First-principles data

## a-In-Ga-Zn-O (In:Ga:Zn = 4:2:3) containing an H_i defect, charge -1, with H bonded to In at 1.74 Å, In at 2.38 Å, and 2.38 Å from the nearest O
DFT (r2SCAN) results
remark: a learned potential made the glass; this method's wavenumbers just missed their lab check
highest harmonic wavenumber of H: 1725 cm-1
Bader charge of H: -0.39 e

## O vacancy filled by one H in amorphous In-Ga-Zn oxide, In:Ga:Zn atomic ratio 3:2:1, charge +1, with H bonded to Ga at 1.64 Å, Zn at 1.89 Å, and 2.64 Å from the nearest O
DFT (r2SCAN) results
remark: a learned potential made the glass; this method's wavenumbers just missed their lab check
highest harmonic wavenumber of H: 1580 cm-1
Bader charge of H: -0.46 e

## H_i in amorphous InGaZnO4 generated with a cooling rate of 270 K/ps, charge -1, with H bonded to Zn at 1.67 Å, In at 1.84 Å, and 2.54 Å from the nearest O
DFT (r2SCAN) results
remark: a learned potential made the glass; this method's wavenumbers just missed their lab check
highest harmonic wavenumber of H: 1696 cm-1
Bader charge of H: -0.42 e

## a-In-Ga-Zn-O (In:Ga:Zn = 1:1:4) containing an H_i defect, charge -1, with H bonded to Zn at 1.63 Å, Zn at 1.98 Å, and 2.72 Å from the nearest O
DFT (r2SCAN) results
remark: a learned potential made the glass; this method's wavenumbers just missed their lab check
highest harmonic wavenumber of H: 1491 cm-1
Bader charge of H: -0.45 e

## an O vacancy holding one H in amorphous In-Zn oxide (In:Zn = 1:1), charge -1, with H bonded to Zn at 1.58 Å, In at 2.15 Å, In at 2.42 Å, and 2.51 Å from the nearest O
DFT (r2SCAN) results
remark: a learned potential made the glass; this method's wavenumbers just missed their lab check
highest harmonic wavenumber of H: 1631 cm-1
Bader charge of H: -0.46 e

## H_i in a-In-Ga-O (In:Ga = 1:1), charge -1, with H bonded to Ga at 1.64 Å, In at 1.80 Å, and 2.31 Å from the nearest O
DFT (r2SCAN) results
remark: a learned potential made the glass; this method's wavenumbers just missed their lab check
highest harmonic wavenumber of H: 2031 cm-1
Bader charge of H: -0.45 e

## H_i in a-Ga-Zn-O (Ga:Zn = 1:2), charge -1, with H bonded to Zn at 1.58 Å, Zn at 1.75 Å, and 2.56 Å from the nearest O
DFT (r2SCAN) results
remark: a learned potential made the glass; this method's wavenumbers just missed their lab check
highest harmonic wavenumber of H: 1753 cm-1
Bader charge of H: -0.40 e

## an O vacancy holding one H in amorphous In-Zn oxide (In:Zn = 5:1), charge -1, with H bonded to In at 2.01 Å, In at 2.06 Å, and 2.57 Å from the nearest O
DFT (r2SCAN) results
remark: a learned potential made the glass; this method's wavenumbers just missed their lab check
highest harmonic wavenumber of H: 1094 cm-1
Bader charge of H: -0.50 e

## one H sitting in an O vacancy of amorphous In-Zn oxide having In:Zn = 2:1, charge +1, with H bonded to In at 1.78 Å, In at 2.02 Å, and 2.70 Å from the nearest O
DFT (r2SCAN) results
remark: a learned potential made the glass; this method's wavenumbers just missed their lab check
highest harmonic wavenumber of H: 1609 cm-1
Bader charge of H: -0.39 e

## hydrogen interstitial (H_i) in amorphous In2O3, charge -1, with H bonded to In at 1.75 Å, In at 2.26 Å, and 2.33 Å from the nearest O
DFT (r2SCAN) results
remark: a learned potential made the glass; this method's wavenumbers just missed their lab check
highest harmonic wavenumber of H: 1719 cm-1
Bader charge of H: -0.43 e

## H_i in a-In-Ga-O (In:Ga = 1:2), charge -1, with H bonded to In at 1.81 Å, Ga at 1.89 Å, and 2.46 Å from the nearest O
DFT (r2SCAN) results
remark: a learned potential made the glass; this method's wavenumbers just missed their lab check
highest harmonic wavenumber of H: 1578 cm-1
Bader charge of H: -0.48 e

## O vacancy filled by one H in amorphous In-Ga-Zn oxide, In:Ga:Zn atomic ratio 1:2:1, charge -1, with H bonded to Ga at 1.55 Å, and 2.70 Å from the nearest O
DFT (r2SCAN) results
remark: a learned potential made the glass; this method's wavenumbers just missed their lab check
highest harmonic wavenumber of H: 1915 cm-1
Bader charge of H: -0.42 e

## interstitial H in amorphous In-Ga-Zn oxide (In:Ga:Zn = 1:3:6), charge -1, with H bonded to Zn at 1.61 Å, Zn at 1.65 Å, and 2.55 Å from the nearest O
DFT (r2SCAN) results
remark: a learned potential made the glass; this method's wavenumbers just missed their lab check
highest harmonic wavenumber of H: 1788 cm-1
Bader charge of H: -0.42 e

## an O vacancy holding one H in amorphous In-Ga-Zn oxide (In:Ga:Zn = 1:3:2), charge +1, with H bonded to Ga at 1.57 Å, Zn at 2.08 Å, and 2.53 Å from the nearest O
DFT (r2SCAN) results
remark: a learned potential made the glass; this method's wavenumbers just missed their lab check
highest harmonic wavenumber of H: 1829 cm-1
Bader charge of H: -0.40 e

## H_i in a-In-Sn-O (In:Sn = 9:1), charge -1, with H bonded to In at 1.91 Å, In at 1.99 Å, and 2.41 Å from the nearest O
DFT (r2SCAN) results
remark: a learned potential made the glass; this method's wavenumbers just missed their lab check
highest harmonic wavenumber of H: 1462 cm-1
Bader charge of H: -0.46 e

## interstitial H in amorphous In-Ga oxide (In:Ga = 1:5), charge -1, with H bonded to In at 1.90 Å, In at 2.11 Å, and 2.47 Å from the nearest O
DFT (r2SCAN) results
remark: a learned potential made the glass; this method's wavenumbers just missed their lab check
highest harmonic wavenumber of H: 1193 cm-1
Bader charge of H: -0.45 e

## an O vacancy holding one H in amorphous Ga-Zn oxide (Ga:Zn = 5:1), charge -1, with H bonded to Ga at 1.58 Å, and 2.60 Å from the nearest O
DFT (r2SCAN) results
remark: a learned potential made the glass; this method's wavenumbers just missed their lab check
highest harmonic wavenumber of H: 1882 cm-1
Bader charge of H: -0.44 e

## H_i in a-In-Zn-O (In:Zn = 1:2), charge -1, with H bonded to Zn at 1.65 Å, Zn at 1.81 Å, and 2.42 Å from the nearest O
DFT (r2SCAN) results
remark: a learned potential made the glass; this method's wavenumbers just missed their lab check
highest harmonic wavenumber of H: 1462 cm-1
Bader charge of H: -0.44 e